| Formula | Symmetry | System | Method | Remark | Result |
|---|---|---|---|---|---|
| monoclinic Mo2TiSe6 | C2/m | on the lattice of Zr2TiSe6 | rVV10 | - | near-Fermi-level density of states (DOS, window half-width ≈ 0.2 eV) 0.513 states/eV per atom |
| tetragonal MgTaCo2 | P4/mmm | -0.8% biaxial strain in the (001) plane | r2SCAN+SOC | - | near-Fermi-level density of states (DOS, window half-width ≈ 0.2 eV) 0.473 states/eV per atom; highest spin magnetic moment among all atomic sites 0.985 μ_B; largest orbital moment magnitude on any atom 0.034 μ_B |
| cubic RuCuTi2 | Fm-3m | on the lattice of RuCuAl2 | PBEsol | - | near-Fermi-level density of states (DOS, window half-width ≈ 0.2 eV) 0.735 states/eV per atom; mean Fermi speed 3.561 10⁵ m/s |
| Sn2TiSe4Te2 | C2/m | at 1.5 GPa | optB86b-vdW | - | near-Fermi-level density of states (DOS, window half-width ≈ 0.2 eV) 0.398 states/eV per atom |
| tetragonal TaNi2Si2 | I4/mmm | on the lattice of HfNi2Si2 | HSEsol | - | near-Fermi-level density of states (DOS, window half-width ≈ 0.2 eV) 0.287 states/eV per atom |
| ε-Fe | - | +1.5% biaxial strain in the (11-20) plane | r2SCAN | - | near-Fermi-level density of states (DOS, window half-width ≈ 0.2 eV) 1.196 states/eV per atom; mean Fermi speed 3.727 10⁵ m/s; E_strain 9.260 meV per atom; mean in-plane stress (negative in compression) 9.726 GPa |
| tetragonal ScAu4 | I4/m | +1.6% uniaxial strain along [110] | HSE06 | - | near-Fermi-level density of states (DOS, window half-width ≈ 0.2 eV) 0.231 states/eV per atom; E_strain 1.646 meV per atom; σ (uniaxial, tension positive) 1.825 GPa |
| tetragonal ordered Sc2TiMg0.5Zn0.5N | I4/mmm | - | r2SCAN | - | near-Fermi-level density of states (DOS, window half-width ≈ 0.2 eV) 0.501 states/eV per atom |
| monoclinic NbW2S4 | C2/m | - | WC | - | near-Fermi-level density of states (DOS, window half-width ≈ 0.2 eV) 0.480 states/eV per atom |
| Ni2AgIn | P4/mmm | - | OFR2 | - | near-Fermi-level density of states (DOS, window half-width ≈ 0.2 eV) 0.309 states/eV per atom |
| cubic NbCd3 | Pm-3m | - | r2SCAN | - | near-Fermi-level density of states (DOS, window half-width ≈ 0.2 eV) 0.415 states/eV per atom; mean Fermi speed 4.901 10⁵ m/s; free-carrier plasma energy averaged over all directions 3.907 eV; directionally averaged resistivity–mean free path product 18.12 10⁻¹⁶ Ω m² |
| BaLuIn2 | P4/mmm | - | vdW-DF-cx | - | near-Fermi-level density of states (DOS, window half-width ≈ 0.2 eV) 0.707 states/eV per atom; mean Fermi speed 4.586 10⁵ m/s |
| hexagonal Sc2AlO | P6_3/mmc | - | optB86b-vdW | - | near-Fermi-level density of states (DOS, window half-width ≈ 0.2 eV) 0.406 states/eV per atom |
| tetragonal NbRh | P4/mmm | +1.2% shear strain between [100] and [001] | SCAN+rVV10 | - | near-Fermi-level density of states (DOS, window half-width ≈ 0.2 eV) 0.761 states/eV per atom; mean Fermi speed 6.436 10⁵ m/s; E_strain 0.933 meV per atom; τ 1.409 GPa |
| tetragonal Au4Al3 | I4/mmm | - | r2SCAN+D4 | - | near-Fermi-level density of states (DOS, window half-width ≈ 0.2 eV) 0.145 states/eV per atom |
| orthorhombic LaYPdGa | Amm2 | - | r2SCAN+SOC | - | near-Fermi-level density of states (DOS, window half-width ≈ 0.2 eV) 0.700 states/eV per atom; mean Fermi speed 3.147 10⁵ m/s |
| rhombohedral BaRh2As | R-3m | on the lattice of BaRh2Sb | HSE06 | - | near-Fermi-level density of states (DOS, window half-width ≈ 0.2 eV) 0.266 states/eV per atom; mean Fermi speed 5.671 10⁵ m/s |
| cubic ScPtRhIn | F-43m | - | HSE06 | - | near-Fermi-level density of states (DOS, window half-width ≈ 0.2 eV) 0.600 states/eV per atom; mean Fermi speed 5.843 10⁵ m/s |
| orthorhombic VWCN | Pmn2_1 | - | r2SCAN | - | near-Fermi-level density of states (DOS, window half-width ≈ 0.2 eV) 0.122 states/eV per atom |
| ScRhPdCd | F-43m | on the lattice of ScRhNiCd | r2SCAN | - | near-Fermi-level density of states (DOS, window half-width ≈ 0.2 eV) 0.509 states/eV per atom; mean Fermi speed 4.001 10⁵ m/s |
| tetragonal Y3Si2 | P4/mbm | on the lattice of Sc3Si2 | BEEF-vdW | - | near-Fermi-level density of states (DOS, window half-width ≈ 0.2 eV) 0.799 states/eV per atom |
| 1T-SiTe2 | - | +1% uniaxial strain along [11-20] | optB88-vdW | doubtful | near-Fermi-level density of states (DOS, window half-width ≈ 0.2 eV) 0.482 states/eV per atom |
| orthorhombic Mn2Co3Al | Cmmm | +1.5% biaxial strain in the (100) plane | WC | - | near-Fermi-level density of states (DOS, window half-width ≈ 0.2 eV) 0.487 states/eV per atom; degree of spin polarisation around EF 78.42 %; highest spin magnetic moment among all atomic sites 2.811 μ_B |
| α-MoB2 | - | - | r2SCAN | - | near-Fermi-level density of states (DOS, window half-width ≈ 0.2 eV) 0.479 states/eV per atom; mean Fermi speed 6.576 10⁵ m/s |